Computed values

Compound	Space group	System	Method	Remark	Total magnetic moment per atom [μB per atom]
CaMn2P2	I4/mmm	+0.5% biaxial strain in the (001) plane	TM	-	0.5
Zr6TiV3Ag2	Cmmm	-	DFT (PBEsol)	doubtful	0.0
MgTaCo₄Ga₂	P4/mmm	+0.75% axial strain in the [110] direction	r2SCAN meta-GGA	-	0.2
LaNiO6I	P312	-	r²SCAN+rVV10	-	0.2
U2RuGa8	P4/mmm	+2.4% uniaxial strain along [001], other dimensions held	mBEEF	not the ground state; doubtful	0.4
NpPd₂Si₂	I4/mmm	-	r²SCAN+SOC	not the ground state	0.8
Ni₃Co₂	C2/c	-	DFT-LDA	-	1.1
O'3-NaNiO2	C2/m	-	HSE03	-	0.2